MgCdSeS (space group Pmm2) / rVV10 / calculated band-gap energy: 0.64 eV
ScLiGa<sub>2</sub> (space group R-3m, #166), at the lattice parameters of ScCuGa<sub>2</sub> / DFT-r2SCAN / mean nearest-neighbor separation: 2.546 angstrom / mean distance d<sub>avg</sub> of the 6 nearest atoms from the Li site: 2.428 angstrom